Computed values

Within WC, rhombohedral Au2PdY4Zn in #166 is found to have an electronic density of states near the Fermi level (within about 0.2 eV) of 0.611 states/eV per atom.